Simulation summary

## ordered PtS0.5Se1.25Te0.25 (P3m1)
rVV10 results
bulk modulus B0: 53 GPa

## InGaPBi (P222_1)
PET-OMAD-S (machine-learned potential) results
bulk modulus B0: 50 GPa

## ilmenite-type MgGeO3 (R-3)
DFT (PBEsol) results
bulk modulus B0: 178 GPa
measured: bulk modulus = 195 GPa (ilmenite, diamond-anvil powder XRD)

## Th4N4I3Br (I4mm)
DFT (PBEsol) results
bulk modulus B0: 28 GPa